IrPdSi [F-43m]; HSE (remark: doubtful: it includes the strain energy of another functional's geometry); heat of formation -0.7 eV atom⁻¹
SrLuCuS3 [Cmcm, No. 63]; PET-OMAD-S (machine-learned potential); heat of formation -1.7 eV atom⁻¹